Simulation summary

ordered Hf0.5Zr0.5O2 (Pc), Ge_Hf, an ordered alloy, in its lowest form at each charge
functional: r²SCAN
remark: not checked against measurements
charge-state transition level (+1/0) referenced to the VBM: 0.05 eV
pressure coefficient of the energy separation from the VBM up to the (+1/0) level: -4 meV/GPa
pressure coefficient of EC − ε(+1/0): 17 meV/GPa